{"formula": "Al7BN8", "sg": "Cm", "case": "Co substituting for B (Co(B)), alloy with an ordered atomic arrangement", "xc": "DD-RSH-CAM", "distance from the Co atom to its nearest neighbour, N (charge +2) [Å]": 1.89, "displacement of the Co atom from the lattice site (charge +2) [Å]": 0.20, "distance from the Co atom to its nearest neighbour, N (charge +1) [Å]": 1.89, "displacement of the Co atom from the lattice site (charge +1) [Å]": 0.22, "distance from the Co atom to its nearest neighbour, N (charge 0) [Å]": 1.94, "displacement of the Co atom from the lattice site (charge 0) [Å]": 0.09}